[HSE06 hybrid DFT] baddeleyite (zirconium dioxide), Nb–Si defect pair (NbZr–SiZr), spin-1/2 center with charge 0 and roughly C1 symmetry: summed spin population Σρ(Nb) = 0.75 electrons, summed spin population Σρ(O) = 0.19 electrons, summed spin population Σρ(Si) = 0.00 electrons, summed spin population Σρ(Zr) = 0.06 electrons